Crystal & Symmetry & Case & Method & Remark & Result \\
\hline
GaV$_3$N & Cmcm & - & GGA-PBEsol & - & density 6.79 g/cm³; energy above competing phases -2 meV/atom; states at Fermi level 0.81 per eV per atom \\
SrWN3 & P21/c & temperature: 300, grain: 20 & r2SCAN+rVV10 & - & lattice thermal conductivity in its best direction at 300 K by the Boltzmann equation in r2SCAN 5.00 W/(m K); mean lattice thermal conductivity with one isotope of each element at 300 K by the Boltzmann equation in r2SCAN 4.09 W/(m K); share of the heat-carrying phonons' scattering that is by four-phonon collisions at 300 K by the Boltzmann equation in r2SCAN 6.8 %; free path beyond which half of the heat is carried at 300 K by the Boltzmann equation in r2SCAN 19.7 nm; lattice thermal conductivity along a at 300 K by the Boltzmann equation in r2SCAN 3.98 W/(m K); lattice thermal conductivity along b at 300 K by the Boltzmann equation in r2SCAN 3.36 W/(m K) \\
Mo$_2$Pr$_3$N$_6$(110) surface & I4/mmm & - & r²SCAN & - & surface energy 1.21 J/m2 \\
CuSrTeF & P4/nmm & - & BSE on r2SCAN & - & linear dichroism of the F K edge 1.03 Mb; depth of the F K edge's first peak under the conduction band by the Bethe-Salpeter equation -0.2 eV \\
BeZnTe$_2$ & P-4m2 & temperature: 900, carriers: electrons, doping: 19 & r²SCAN & - & share of polar phonons in the pure crystal's scattering of electrons at 900 K 92 %; rate at which polar phonons scatter electrons in the pure crystal at 900 K 103.0 per ps; conductivity with 10¹⁹ electrons per cm³ at 900 K by AMSET 48 S/cm; electrons' deformation potential 2.0 eV; electronic permittivity, as AMSET was given it 7.4 \\
RuYCaSrO$_6$(010) surface & Pc & - & r²SCAN & - & surface energy 1.30 J/m2 \\
Ir$_3$Tc(0001) surface & P6$_3$/mmc & - & r²SCAN & - & surface energy 2.61 J/m2 \\
Ga$_3$Nb$_5$ & I4/mcm & - & r²SCAN & - & net moment 0.00 μB/atom \\
Mg2AlAsN4 & Pmn21 & - & r²SCAN & - & net moment 0.00 μB/atom \\
Ta$_2$Ca$_4$O$_9$ & P-3c1 & - & r²SCAN & with a line 83% as strong at 339 cm⁻¹ & strongest Raman line between 120 and 400 cm⁻¹ 384 cm⁻¹ \\
trirutile TiLi$_2$F$_6$ & - & - & HSE & - & net moment 0.00 μB/atom \\
CaGeTe$_2$ & R-3m & wavelength: 940, thickness: 800, diameter: 10, bias: 2.8, gap: HSE06, bands: hse06 & a photodiode's simulation (drift-diffusion, with HSE06's gap and carriers and r2SCAN+rVV10's spectrum) & - & quantum efficiency at 940 nm 0.00 %; bandwidth-efficiency product 0.00 GHz \\